bare GaAs(110), etch step HCl(g) → Cl (on 1 Ga) + H (on 1 As) (HCl splitting its H-Cl bond, starting over Ga and As), 1.35 nm² cell | transition-state theory on HSE06-D3(BJ)//r²SCAN+rVV10 (remark: not checked against measurements; a barrierless path may exist; a lower path may exist) | log10 of the rate of crossing the barrier in s⁻¹ (from the gas at 1 Torr, per free site, 25 °C): 1.9 | log10 of the rate of crossing the barrier in s⁻¹ (from the gas at 1 Torr, per free site, 250 °C): 2.2 | log10 of the rate of crossing the barrier in s⁻¹ (from the gas at 1 Torr, per free site, 600 °C): 2.5 | log10 of the rate constant of crossing the barrier in s⁻¹ (from the adsorbed state, 25 °C): 5.2 | log10 of the rate constant of crossing the barrier in s⁻¹ (from the adsorbed state, 250 °C): 7.7 | log10 of the rate constant of crossing the barrier in s⁻¹ (from the adsorbed state, 600 °C): 9.1
SiO₂/Si₀.₇₅Ge₀.₂₅(110) strained to Si, Si atom (bonded to 2 O at 1.61 to 1.62 Å, 1 Si at 2.31 Å and 1 Ge at 2.38 Å; bonded to the added O; 0.9 Å into the Si0.75Ge0.25 from the interface) at interstitial O (charge 0; 0.3 Å into the Si0.75Ge0.25 from the interface) in a stack | HSE06 ΔSCF (remark: atoms' shifts narrowly missed their lab check; one small model of the interface; the frozen core made Si's shifts 12% too large in test molecules) | core-level Si 2p binding-energy shift (relative to the same atom without the defect): 0.58 eV
Al/Co-terminated CoAl(110) with O in a subsurface interstitial position, 1.5 O atoms/nm², most stable site 2.15 to 4.3 Å deep | r²SCAN+rVV10 on rescaled rev-vdW-DF2 geometries (remark: the same calculation in rev-vdW-DF2 missed its lab check on pure metals; the slab may have a lower magnetic state) | absorption energy (O taken from gaseous H2O minus H2, negative if exothermic): 2.22 eV | energy relative to O on the surface: 3.12 eV
SiH2(NEt2)2 adsorbed on dried amorphous SiO2, with strained, exposed Si and 1.4 free OH per nm², coverage 0.69 per nm², intact | r²SCAN+rVV10 (remark: one small patch, and a learned potential made the glass; the surface is metastable, as it has a lower form; at best metastable, as a reacted form is lower in r2SCAN+rVV10) | deformation energy of the surface: 1.31 eV | deformation energy of the adsorbate: 0.57 eV | interaction energy of the deformed adsorbate and surface: -3.68 eV | nonlocal dispersion term of the adsorption energy: -0.65 eV
3C-SiC (F-43m) with Sn on 1.56% of the C sites (7.6×10²⁰ cm⁻³), periodic array of neutral dopants, at the undoped r2SCAN lattice, no spin-orbit coupling | LAK on r²SCAN geometries (remark: not checked against measurements) | band velocity relative to the undoped band's (corrected for the array's band folding, conduction band, at the level that one electron per dopant would reach): 1.01 | spectral weight kept by the unfolded band (conduction band, at the level that one electron per dopant would reach): 88 % | share of the band on Sn (conduction band, at the level that one electron per dopant would reach): 3.0 % | share of the band on the replaced atom before doping (conduction band, at the level that one electron per dopant would reach): 0.4 %
gas-phase dissociation Ti(NEtMe)4⁺ → Ti(NEtMe)3 + NEtMe⁺ (rearranged) | ωB97M-V//ωB97X-D3(BJ) (remark: not checked against measurements) | dissociation energy at 0 K: 1.75 eV
the gas-phase ligand exchange MoO2Cl2 + SiH(CH3)3 → MoH(O)2Cl + SiCl(CH3)3 | transition-state theory with Eckart tunneling on PW6B95-D3(BJ)//ωB97X-D3(BJ) (remark: not checked against measurements) | log10 of the rate constant in cm³ molecule⁻¹ s⁻¹ (100 °C, high-pressure limit): -25.5 | log10 of the rate constant in cm³ molecule⁻¹ s⁻¹ (200 °C, high-pressure limit): -23.3 | log10 of the rate constant in cm³ molecule⁻¹ s⁻¹ (300 °C, high-pressure limit): -21.8 | log10 of the rate constant in cm³ molecule⁻¹ s⁻¹ (400 °C, high-pressure limit): -20.7
N₂ adsorbate on a clean CoSi₂(111) substrate ending in a Si/Co/Si trilayer, coverage 0.91 per nm², intact | r²SCAN+rVV10 | deformation energy of the surface: 0.47 eV | deformation energy of the adsorbate: 0.03 eV | interaction energy of the deformed adsorbate and surface: -0.94 eV | nonlocal dispersion term of the adsorption energy: -0.14 eV | zero-point energy change on adsorption: 0.07 eV | highest harmonic wavenumber of the adsorbate: 2202 cm-1
NbSi₂ [P6₄22, hexagonal], (0001)-oriented surface | rev-vdW-DF2 (remark: not checked against measurements) | work function: 4.31 eV; vs expt.: NbSi2 (P6222): work function = 4.19 eV (298 K)
dimerized Si(100) (2×1) with a monolayer of Cl, one on each dimer atom, C atom (in C3H6O; bonded to 3 H and C; one of 2 alike) of reacted acetone (inserted into a surface Si-Si bond), coverage 0.85 per nm² | r²SCAN on r²SCAN+rVV10 geometries (remark: other products may be lower) | Bader charge of C (ground state): 0.00 e | Bader charge of C (with the core hole, counting its charge): -1.14 e | adsorbate's gain of Bader electrons with the core hole (which overstates the charge transfer): 0.24 | range of the initial-state C 1s shifts over the like atoms (highest less lowest): 0.18 eV
V_O defect in amorphous In-Ga-Zn oxide, In/Ga/Zn = 1/1/4, mean over O sites bonded to 1 Ga + 3 Zn | r2SCAN meta-GGA (remark: a learned potential made the glass; not checked against measurements) | energy relative to the average O site (charge +2): 0.20 eV
t-phase ZrO₂ (P42/nmc) with 6.25% Al (cation-site basis) and 1.56% compensating O vacancies (O-site basis), clamped to the polar phase's (111) plane at -3% biaxial strain, in its own lowest orientation, one quasi-random Zr30Al2O63 cell | r²SCAN+rVV10 | volume per cation site: 33.25 Å³ | mean in-plane stress (positive if tensile): -2.6 GPa